formula	space group	case	functional	remark	result
bilayer of GaSe-type Ga2SSe (S-Ga-Ga-Se from the bottom) on ZrS2 in AbC AccA stacking	-	anion positions in capital letters, lowest plane first, strained to remove the lattice mismatch	DFT-LDA	not checked against measurements	vacuum-aligned VBM (upper-side vacuum) -5.947 eV; conduction band edge Ec relative to the vacuum level on the upper side -5.300 eV
gaseous PtCl2(PMe3)	-	name: dichloro(trimethylphosphine)platinum	binary-encounter-Bethe (BEB) theory on G0W0 levels//ωB97X-D3(BJ)	not checked against measurements	electron-impact TICS at 70 eV 27.7 Å²; electron-impact TICS at 100 eV 26.5 Å²; electron-impact TICS at 200 eV 20.7 Å²; electron-impact TICS at 500 eV 12.0 Å²; electron-impact TICS at 1000 eV 7.20 Å²
ordered Mg0.125Zn0.875Se	F-43m, cubic	chlorine incorporated on the selenium sublattice, site 16e of an ordered alloy, neighbours 3×Zn and 1×Mg, ⟨d⟩ = 2.47 Å	HSE06 + a hydrogenic model with r2SCAN's band mass	the host's gap may be too narrow; this method missed its lab check	transition level ε(+1/0) measured from the VBM 2.47 eV; donor ionization energy (+1/0) 0.02 eV
S/Cu(111) at a coverage of 13.7 atoms/nm²	-	recoil ejection of S from the surface, outermost S atom with 4 S-Cu bonds to the surface, 7.492 eV recoil along the outward surface normal, 0.66 nm² cell, 0 K, single trajectory	r2SCAN molecular dynamics	-	S rise (t = 8.14 fs) 0.53 angstrom; S rise (t = 17.31 fs) 1.07 angstrom; S rise (t = 26.71 fs) 1.51 angstrom; S rise (t = 42.14 fs) 2.03 angstrom; S rise (t = 63.4 fs) 2.55 angstrom; S rise (t = 88.88 fs) 3.02 angstrom
subsurface interstitial H under the Si-terminated hexagonal MoSi2(10-11) surface	-	the most weakly bound atom of an adsorbed layer of 9.8 H atoms/nm² (7 per cell), with the others left on the surface, most stable site 2.15 to 4.3 Å deep	rev-vdW-DF2	-	H height above the topmost atoms of the clean surface -4.27 angstrom; shortest H–Si distance 1.81 angstrom; shortest H–Mo distance 1.85 angstrom; distance d_H–H to the nearest neighbouring H of the overlayer 5.22 angstrom; QTAIM charge of H -0.50 e
amorphous indium gallium zinc oxide with an atomic ratio of In:Ga:Zn = 1:3:6	-	O atom (neighbours Ga at 1.86 Å (which has 4 O), Ga at 1.89 Å (4 O), In at 2.17 Å (7 O); 3.36 Å from the defect) at an O vacancy (charge +2; the missing O was bonded to 1 Ga and 2 Zn; nearest metals Zn at 2.3 Å, Zn at 2.4 Å, Zn at 2.9 Å, Ga at 3.0 Å and Ga at 3.1 Å), smeared by 1 eV, energy axis anchored to the peak position measured for ZnO	LAK with a full core hole on r2SCAN geometries	such values missed their lab check; a learned potential made the glass; includes a lasting rearrangement of the glass	O K-edge absorption onset at a cross section of 0.25 Mb 532.73 eV; intensity-weighted mean energy of the O K-edge absorption (528–548 eV) 538.45 eV; O K-edge XAS peak position (1st of 3 peaks) 534.6 eV; E_peak (O K-edge XAS, 2nd of 3 peaks) 538.5 eV; oxygen K-edge NEXAFS peak position (3rd peak out of 3) 546.2 eV
4H-CSi	P6_3mc, hexagonal	tantalum interstitial defect, 4H polytype, charge +2, spin 1/2, about Cs symmetry, nucleus: C with 4 Si at 1.86 to 2.06 Å and 1 Ta at 2.19 Å, 2.19 Å from the atom with the most spin, mean of 2 alike	PBEsol on HSE06 geometries	-	carbon-13 contact hyperfine coupling -0.14 MHz; anisotropic ¹³C HFC A_aniso (A∥ = A_iso + 2A_aniso) 4.83 MHz; Voronoi atomic spin population ρ 0.056 electrons
the reaction Al(N(CH3)2)2(acac)* → Al(N(CH3)2)2* + acac* on Al/Cu-terminated θ-CuAl2(101)	-	acac: acetylacetonate	r2SCAN+rVV10//rev-vdW-DF2	the same calculation in rev-vdW-DF2 missed its lab check; the surface itself rearranges	energy barrier for the surface reaction from the adsorbed initial state 0.96 eV; transition-state energy relative to the gas-phase reactant -1.61 eV
gaseous SiH2F2	-	-	ωB97X-D3(BJ)	-	dipole moment 1.51 D
single Ag atom adsorbed on Ru(0001) at a biaxial strain of −3%	-	-	transition-state theory on PBEsol with r2SCAN+rVV10's prefactor	not checked against measurements; only a scale, as the barrier is under 3 kT	hop frequency per pathway in the easiest direction at 25 °C 8.3e+10 s⁻¹; hop frequency per pathway in the easiest direction at 100 °C 1.4e+11 s⁻¹; hop frequency per pathway in the easiest direction at 250 °C 2.5e+11 s⁻¹; hop frequency per pathway in the easiest direction at 400 °C 3.5e+11 s⁻¹
monoclinic HfO2	-	complex formed by an oxygen vacancy and barium incorporated on the hafnium sublattice, 3-coordinate O site, mean O–Hf bond length 2.08 Å, spin-only moments 0 μB (charge +2) and 1 μB (charge +1)	DD-r2SCAN	one charge is never the lowest (negative U)	transition level ε(+2/+1) measured from the VBM 1.45 eV; transition level ε(+2/+1) measured down from the CBM 5.13 eV
adsorbate-free GaAs(001) with the c(4×4)α structure	-	reaction Ga(C2H5)3(g) → Ga(C2H5)2* + C2H5* (dissociative adsorption; Ga(C2H5)2 goes to the As atom and C2H5 to the Ga atom) at the two atoms of one dimer (bare Ga and bare As), central dimer of the block, 1.28 nm² surface cell	rev-vdW-DF2//r2SCAN+rVV10	not checked against measurements	E_ads before reaction (negative = bound) -0.70 eV; reaction energy relative to the separated reactants -1.37 eV
V_Si–4H near the a-SiO2/a-InGaZnO4 interface	-	1.8 Å from interface 1 on the amorphous SiO2 side	r2SCAN meta-GGA	one site in one model; this method missed its lab check	oxygen-hydrogen bond length, charge state 0 1.028 angstrom; harmonic O-H bond-stretching frequency, q = 0 2540 cm^-1; anharmonic O–H stretching frequency, charge state 0 1975 cm^-1; O-D stretch frequency in the harmonic approximation, charge state 0 1849 cm^-1; anharmonic ν(O-D), q = 0 1549 cm^-1
adsorbate-free InAs(110)	-	reaction SiH4(g) → SiH3* + H* (dissociative adsorption; SiH3 goes to the As atom and H to the In atom) at two bonded surface atoms (bare In and bare As), surface supercell of 1.57 nm²	r2SCAN+rVV10	-	d_Si-As (new bond, final state) 2.37 angstrom; d_H-In (new bond, final state) 1.75 angstrom
MoOCl3(g) + (CH3)3CNH2(g) → MoO((CH3)3CNH)Cl2(g) + HCl(g)	-	-	ωB97X-D3(BJ)	-	R_Mo–Cl (reacting bond in reactant 1) 2.24 angstrom; Mayer bond order of the reacting Mo-Cl bond in the first reactant 1.09; Hirshfeld charge of Mo in the first reactant 0.76 e; reacting H-N bond distance in reactant 2 1.02 angstrom; H-N Mayer BO (reacting bond, reactant 2) 0.99
gas-phase ligand exchange Ni(CH2CHCH2)Cp + Ga(CH3)3 → Ni(CH3)Cp + Ga(CH2CHCH2)(CH3)2	-	-	PBE0-D3(BJ) on a saddle from the learned potential OrbMol-v2	not checked against measurements; DFT didn't confirm this saddle	transition-state energy without ZPE or thermal corrections vs. the free reactants (singlet route, step 1 of 2) 36.3 kJ/mol